{"compound": "Ir2Ta3Zr3", "space_group": "Pmm2", "method": "PBEsol", "density of states within about 0.2 eV of the Fermi level [states/eV per atom]": 0.747}
{"compound": "NiPtCa2O6", "space_group": "R-3", "method": "PET-OMat-S (machine-learned potential)", "lowest optical phonon at the zone centre (negative if imaginary) [cm⁻¹]": -35.28}